Formula & Space group & System & Theory & Result \\
\hline
Y$_4$SnBi$_2$ & I$\bar{4}$2d, No. 122 & indium substitutional on tin, on 1 of 4 sublattice sites & r2SCAN+SOC & density of states within about 0.4 eV of the Fermi level 0.848 states/eV per atom \\
Cu$_2$C$_3$S$_3$ & P$\bar{1}$, No. 2 & - & r2SCAN+SOC & density of states within about 0.4 eV of the Fermi level 0.210 states/eV per atom \\
GaAl$_6$P$_3$As$_4$ & P$\bar{1}$, No. 2 & neutral phosphorus vacancy (site 2 of 2), supercell of 28 atoms & GGA-PBEsol & density of states within about 0.4 eV of the Fermi level 0.247 states/eV per atom \\
Ca5InGa2 & Fmmm & neutral Ca-on-Ga antisite, 32-atom cell & HSE06 & density of states within about 0.4 eV of the Fermi level 0.552 states/eV per atom \\
Hf$_2$Ta$_3$NbC$_6$ & P$\bar{1}$, No. 2 & neutral interstitial carbon, supercell of 24 atoms & r2SCAN+SOC & density of states within about 0.4 eV of the Fermi level 0.275 states/eV per atom \\
CaAuBi$_2$ & P4/nmm, No. 129 & neutral oxygen interstitial, supercell of 32 atoms & GGA-PBEsol & density of states within about 0.4 eV of the Fermi level 0.482 states/eV per atom \\
HfZr$_{17}$Zn$_3$N$_3$ & P1, No. 1 & - & HSE06 & density of states within about 0.4 eV of the Fermi level 0.602 states/eV per atom \\
Fe$_6$PdPt & P4/mmm, No. 123 & - & GGA-PBEsol & density of states within about 0.4 eV of the Fermi level 1.190 states/eV per atom; spin polarisation near the Fermi level -38.21 %; largest spin moment on one atom 2.632 μB; orbital moment of the most magnetic element 0.071 μB; energy of mixing from Fe3Pt and Fe3Pd in the Pm-3m structure -1.037 meV/atom \\
NbWS$_4$ & Cm, No. 8 & vanadium substitutional on niobium (site 1 of 2), on 1 of 6 sublattice sites & rVV10 & density of states within about 0.4 eV of the Fermi level 0.323 states/eV per atom; spin polarisation near the Fermi level -9.11 %; net spin moment of the cell 2.454 μB; largest spin moment on one atom 1.021 μB \\
W$_2$ReO$_9$ & Cmmm, No. 65 & niobium substitutional on tungsten, on 1 of 4 sublattice sites & optB88-vdW & density of states within about 0.4 eV of the Fermi level 0.093 states/eV per atom \\
LaScGa$_6$ & P4/mmm, No. 123 & aluminum substitutional on gallium (next to 8 Ga, 2 La and 2 Sc), on 1 of 24 sublattice sites & HSE06 & density of states within about 0.4 eV of the Fermi level 0.367 states/eV per atom \\
Hf$_3$FeCo$_2$ & P$\bar{3}$m1, No. 164 & - & r²SCAN & density of states within about 0.4 eV of the Fermi level 0.442 states/eV per atom; spin polarisation near the Fermi level 50.90 %; largest spin moment on one atom 1.342 μB \\